DFT results

Formula, Symmetry, Case, experiment, Theory, Result
ordered Hf0.75Zr0.25O2, Pmm2, "Hf-site vanadium (site 1 of 2), 1 in 6", -, DFT-LDA, largest spin moment on one atom 0.722 μB
nickel vanadium oxide NiV2O6, C2/m, "two-dimensional crystal, 2 layers", -, rev-vdW-DF2, largest spin moment on one atom 1.476 μB
Ga6P5As, Cm, "neutral Ga vacancy (site 3 of 6), 36-atom cell", -, HSE03, largest spin moment on one atom 0.167 μB
sodium chromium selenide NaCrSe2, R-3m, -, "ordered moment 2.3 μB (for Cr, neutron diffraction)", DFT-LDA, largest spin moment on one atom 2.808 μB
RuLaSrBaO6, R3, -, -, optB88-vdW, largest spin moment on one atom 1.885 μB; energy of mixing from Ba2LaRuO6 and Sr2LaRuO6 in the R-3 structure 8.396 meV/atom
cadmium nickel chloride CdNiCl4, C2/m, "two-dimensional crystal, 2 layers", -, r²SCAN+rVV10, largest spin moment on one atom 1.625 μB
SbSeI, Pnma, "Bi substituting for Se, 1 in 8", -, PBE+D3(BJ), largest spin moment on one atom 0.135 μB
titanium vanadium oxide TiVO4, Cm, -, -, DFT-LDA, largest spin moment on one atom 0.686 μB